compound; space group; case; functional; result
monoclinic CoBrF2; #12; -; hybrid DFT (HSE06); calculated energy band gap 0.00 eV
CsLiSnBr6; P312; 119Sn Mössbauer spectrum; r²SCAN+rVV10; "Sn Mössbauer isomer shift with respect to CaSnO3 or SnO2 1.04 mm/s; quadrupole splitting ΔE_Q of Sn 0.03 mm/s; electric field gradient V_zz at Sn -0.41 ×10²¹ V/m²; η_Q(Sn) 0.00"
YVGe3; P63/mmc; -; DFT (r2SCAN); "d(log moment)/d(log volume) 2.38; K 96.0 GPa"
monoclinic C10H10ClNO; #4; -; r²SCAN+rVV10; "N NQCC (absolute value) 1.35 MHz; frequency of the uppermost N NQR line 1.18 MHz; electric field gradient V_zz at Cl 3.52 ×10²¹ V/m²; η_Q(Cl) 0.37; Cl NQCC (absolute value) 6.95 MHz; frequency of the uppermost Cl NQR line 3.55 MHz"